beta-Ga2O3, In atom occupying a Ga lattice site neighboring the Li interstitial (In_{Ga}–Li_{i}); PBE0; E_b (> 0 is attractive) for In_{Ga}^{0} + Li_{i}^{+1} ⇌ (In_{Ga}–Li_{i})^{+1} 0.10 eV